Computed values

reaction HMe-amd* → Me-amd* + H* on Ru/Si-terminated CsCl-type RuSi(110), HMe-amd: N,N'-dimethylacetamidine, Me-amd: N,N'-dimethylacetamidinate / rev-vdW-DF2 (remark: this method missed its lab check) / energy barrier for the surface reaction from the adsorbed initial state 0.61 eV / E$_{TS}$ relative to the gas-phase reactant -0.72 eV